## Si: silicon with 1 Au, 2 C and 2 H added, and 2 Si removed, structure 787bb4
PBEsol results
E_rel (start = 0): -3.37 eV

## Al2O3: α-Al2O3 with 1 C and 1 N added, and 1 Al and 2 O removed, structure 7372c2
PBEsol results
E_rel (start = 0): 0.23 eV